Simulation summary

Formula	Space group	System	Theory	Remark	Result
orthorhombic Cs3Au2I (cesium gold iodide)	Immm	-	PET-OMat-S (machine-learned potential)	-	volume 54.9 Å³/atom
tetragonal Sr2HgO3 (strontium mercury oxide)	I4/mmm	-	r2SCAN	-	volume 16.3 Å³/atom
cubic AlLa intermetallic	Pm-3m	-	HSE06	-	volume 27.5 Å³/atom
tetragonal ordered Mo2Si0.25Ge0.75	P422	-	HSE06	-	density of states within about 0.4 eV of the Fermi level 0.618 states/eV per atom
tetragonal PbGeSe2	P4/nmm	-	GAM	-	energy of formation -0.25 eV/atom
tetragonal SrFe2C2 (strontium iron carbide)	I4/mmm	-	MACE-MPA-0 (machine-learned potential)	without LO-TO splitting	top optical phonon 584 cm-1
V6Mo	R-3	+3% biaxial strain in the (0001) plane	r²SCAN+rVV10	-	density of states within about 0.2 eV of the Fermi level 1.391 states/eV per atom; energy relative to the unstrained cell 11.74 meV/atom; mean in-plane stress, positive in tension 4.159 GPa
CsRbZnTe	F-43m	-	WC	-	energy of formation -0.50 eV/atom
Na2Al2S3Te	C2	-	r2SCAN	-	mean distance from Al to its 3 nearest neighbours 2.258 Å
orthorhombic Mn5Sn intermetallic	Cmmm	-	PET-OMat-S (machine-learned potential)	-	bulk modulus 109 GPa
tetragonal LiLa2AuO2Te2	P-4m2	+0.75% biaxial strain in the (001) plane	MACE-MPA-0 (machine-learned potential)	-	volume 21.9 Å³/atom
Ca2Ga2Al2Se3S5	P1	-	HSE06	-	energy of formation -1.30 eV/atom
In2Al2P3As	P-4m2	+1.5% uniaxial strain along [110]	HSE06	-	calculated band gap 1.85 eV
trigonal CaBiAsO6	P312	-	AFQMC	-	cohesive energy 4.341 eV/atom
rhombohedral MgGa2HfO6 (magnesium gallium hafnium oxide)	R3	+2.4% uniaxial strain along [11-20], other dimensions held	MACE-MPA-0 (machine-learned potential)	-	energy relative to the unstrained cell 5.348 meV/atom; uniaxial stress, positive in tension 6.438 GPa
tetragonal Ti2RuSi2 (titanium ruthenium silicide)	P4/mbm	-	PBEsol	without LO-TO splitting	top optical phonon 475 cm-1